Calculations on Mn3Ru5 (space group I4/mmm) with r2SCAN meta-GGA (remark: not the ground state; doubtful) yield a transverse elastic wave velocity in the polycrystal of 2.808 km/s and a Debye temperature from elastic constants of 391.4 K.
Calculations on zinc-blende HfN with DFT (PBEsol) yield a transverse elastic wave velocity in the polycrystal of 2.780 km/s and a Debye temperature from elastic constants of 380.9 K. Measurements on HfN (B1, Fm-3m) find a Debye temperature of 421 K (calorimetric, computed per mole of metal atoms only, low-temperature specific heat).
With r2SCAN meta-GGA, we obtain for BrCu3I2 (space group Imm2) a transverse elastic wave velocity in the polycrystal of 1.605 km/s and a Debye temperature from elastic constants of 182.1 K.
Calculations on Fe4PtPd2Ni3 (space group P4mm) with DFT (PBEsol) yield a transverse elastic wave velocity in the polycrystal of 2.897 km/s and a Debye temperature from elastic constants of 419.1 K.
Calculations on MoNbTaW (space group P4_222) with PET-OMat-S (machine-learned potential) yield a transverse elastic wave velocity in the polycrystal of 2.103 km/s and a Debye temperature from elastic constants of 274.8 K.
Calculations on As4In2MgSn (space group Aem2) with PET-MAD-S 1.6 (machine-learned potential) yield a transverse elastic wave velocity in the polycrystal of 2.153 km/s and a Debye temperature from elastic constants of 235.7 K.
Calculations on MnPt3Ni12 (space group P4/mmm) with r2SCAN meta-GGA yield a transverse elastic wave velocity in the polycrystal of 2.855 km/s and a Debye temperature from elastic constants of 418.0 K.
With DFT (PBEsol), we obtain for AgCdCsS2 (space group I-4m2) a transverse elastic wave velocity in the polycrystal of 1.695 km/s and a Debye temperature from elastic constants of 191.5 K.
Calculations on NiPt8 (space group I4/mmm) with DFT (PBEsol) yield a transverse elastic wave velocity in the polycrystal of 2.014 km/s and a Debye temperature from elastic constants of 276.4 K.
Calculations on BaSrCdLaTe4 (space group Imma) (Imma order with 100% unlike pairs) with DFT (PBEsol) yield a transverse elastic wave velocity in the polycrystal of 1.680 km/s and a Debye temperature from elastic constants of 172.6 K.
With DFT (PBEsol), we obtain for F6InTi (space group R-3) a transverse elastic wave velocity in the polycrystal of 2.356 km/s and a Debye temperature from elastic constants of 314.8 K.
With r2SCAN meta-GGA, we obtain for PtRhTa2 (space group Cmmm) a transverse elastic wave velocity in the polycrystal of 2.506 km/s and a Debye temperature from elastic constants of 332.1 K.